* monoclinic Zr4Ga2S (C2/m), (31-1) face: r2SCAN meta-GGA surface energy γ 1.40 J/m^2
* triclinic BaBiBS4 (P-1), (001) face: r2SCAN meta-GGA surface energy γ 0.16 J/m^2
* YFe4Al (F-43m), (111) surface: r2SCAN meta-GGA surface energy γ 1.76 J/m^2
* rhombohedral Na4CdP2 (R-3m), (0001) face: r2SCAN meta-GGA surface energy γ 0.24 J/m^2
* monoclinic NiPtGe2 (P21/m), (11-1) face, no spin: r2SCAN meta-GGA surface energy γ 1.20 J/m^2
* tetragonal La4Cu3Sb8 (I-42m), (102) face: r2SCAN meta-GGA surface energy γ 0.76 J/m^2
* orthorhombic KAu3Cd2 (Cmcm), (221) face: r2SCAN meta-GGA (remark: perhaps lowered by a distortion) surface energy γ 0.57 J/m^2
* monoclinic NaGeSbO5 (C2/c), (100) face: r2SCAN+rVV10 surface energy γ 1.32 J/m^2
* orthorhombic Lu3TaO7 (C2221), (110) face: r2SCAN meta-GGA surface energy γ 1.25 J/m^2
* rhombohedral Li3Sc5Te8 (R-3m), (01-15) face: r2SCAN+rVV10 surface energy γ 0.65 J/m^2
* monoclinic Sc4SiTe3 (P2/c), (010) face: r2SCAN meta-GGA surface energy γ 0.63 J/m^2
* AuGaSn (P-6m2), (10-13) surface: r2SCAN meta-GGA surface energy γ 0.57 J/m^2